{"compound": "ScAl", "space_group": "Pm-3m", "system": "single additional Sc atom, having replaced one Al by kick-out, that Al pushed off its site", "method": "RPBE", "remark": "may depend on the cell's size; it's magnetic in only some functionals", "local magnetic moment of the Sc defect atom along the cell's [μB]": 0.00}